Calculated properties

rev-vdW-DF2//r²SCAN+rVV10 run on hydroxylated β-Ga2O3 substrate, (010) face, OH site density 5.8 nm^-2 (terminal) and 5.8 nm^-2 (bridging), reaction O-GaEt2* + O3 → O-GaEt(CH2CH2-OOOH)* (oxidant's insertion; following O-H* + GaEt3 → O-GaEt2* + C2H6; the grafted Ga is bonded to one O and one OH of the surface), 1.37 nm² simulation cell (remark: not checked against measurements; an electron probably moves on adsorption; the surface has already gained unpaired spins) finished: binding energy before reaction (negative if bound) = -0.94 eV
HSE06 on r²SCAN geometries run on underdense amorphous InGaZnO4 of density 5.24 g/cm³, O atom (bonded to 1 In, 1 Ga and 1 Zn; 3.02 Å from the defect) at an O vacancy with one H 2.8 Å away (charge -1; as H on metal; the missing O was bonded to 2 Ga and 2 Zn; the metals nearest to the vacant site are Ga at 1.5 Å, Ga at 1.6 Å, Zn at 2.5 Å, Zn at 2.8 Å and Ga at 3.6 Å) (remark: such values missed their lab check; a learned potential made the glass; metals trap two of the electrons, and in HSE06 such forms are almost never as stable as charge +1; the sign means little, as η is near 1) finished: nuclear quadrupole coupling constant C_Q of ¹⁷O = -4.41 MHz
B3LYP-D4/C-PCM run on initial intermediate in aqueous-phase Zr–O bond breaking by H3PO4 in the Zr(OH)3–OZr(OH)3 cluster model of ZrO2, 4 further explicit waters, etchant at 1 mol/L, a path on which the metal first binds the new group; at this point: with the bond whole and a new group other than water on the metal finished: Zr–O_LG distance (LG: leaving group) = 2.171 angstrom
a collision-limit estimate on r²SCAN-D4//PBE0-D3(BJ) run on gas-phase reaction AlMeCl2(NCMe) → AlMeCl2 + MeCN, NCMe: acetonitrile (remark: not checked against measurements) finished: log10(k∞,max/s⁻¹) at 200 °C = 6.2, log10(k∞,max/s⁻¹) at 300 °C = 8.2, log10(k∞,max/s⁻¹) at 400 °C = 9.5
rev-vdW-DF2//r²SCAN+rVV10 run on GaN(11-20), otherwise clean, reaction NH3(g) + Cl* → NH2* + HCl(g) (exchange with a surface group; the molecule's H atom bonds to the surface group's Cl atom, and the rest of the molecule stays on the surface) at a surface Ga atom, one N neighbour carrying H, 1.14 nm² slab cell (remark: not checked against measurements; no saddle was found; the barrier may be largely the molecule's release from another site) finished: intrinsic activation energy (adsorbed state to transition state) = 2.66 eV
r²SCAN on HSE06 geometries run on C in Fd-3m, substitutional Na impurity, charge -1, spin 1, about C2v symmetry, nucleus: C with 4 C at 1.54 to 1.56 Å, 2.56 Å from the atom with the most spin, mean of 2 alike finished: Voronoi spin population of the atom = 0.017 electrons
LAK on r²SCAN geometries run on amorphous In-Ga-Zn-O (In:Ga:Zn = 3:2:1), In atom (bonded to 6 O at 2.10 to 2.32 Å), quenched, defect-free, sample ID 8 (remark: such values missed their lab check, which had only other elements; a learned potential made the glass) finished: QCC C_Q for In-115 = -159 MHz
HSE06 run on zircon-type HfSiO4, Zr replacing Si (remark: less sure for a partly filled d or f shell; the carriers may be the host's own; a charge may not be stable; the host's gap may be too narrow) finished: trap level Et − Ev (+4/+3) = 0.60 eV, trap depth Ec − Et (+4/+3) = 6.65 eV, trap level Et − Ev (0/−2) = 6.60 eV, trap depth Ec − Et (0/−2) = 0.64 eV
RPBE on rescaled rev-vdW-DF2 geometries run on a layer of atomic H on the stepped Ir(211) surface, 15.1 H atoms/nm² (remark: the same calculation in rev-vdW-DF2 missed its lab check on pure metals) finished: mean adsorption energy per H atom relative to gaseous ½ H2, negative if exothermic = -0.43 eV
HSE06 run on hexagonal La2O3 in P-3m1, interstitial Zn (remark: r2SCAN misplaces the host's 4f levels; a lower state may be missing; the host's gap may be too narrow; this method missed its lab check) finished: trap level Et − Ev (0/−1) = 4.45 eV, trap depth Ec − Et (0/−1) = 0.78 eV, trap level Et − Ev (−1/−3) = 4.71 eV, trap depth Ec − Et (−1/−3) = 0.53 eV
PBE0-D3(BJ)/SMD//B3LYP-D4 run on Si–C bond-breaking reaction between H2O and the organosilicate low-k model compound Si(OH)3-CH3 in the aqueous phase, no-adduct direct mechanism, +1 explicit H2O, neat water (remark: this method missed its lab check) finished: ΔG(separated reactants → reactant complex) at 25 °C = 10.7 kJ mol⁻¹, Gibbs energy of the transition state relative to the separated reactants (Si-O forming, Si-C breaking and H transfer, 25 °C) = 199.2 kJ mol⁻¹, G_rel of the product complex (25 °C, reference: infinitely separated reactants) = -68.7 kJ mol⁻¹
r²SCAN run on an extra Be atom in amorphous Ta4N5, relaxed from the largest voids, mean over sites (remark: not checked against measurements; a learned potential made the glass; an estimate, as the glass settled further at some sites) finished: solution energy with bulk beryllium as the reference state = -0.32 eV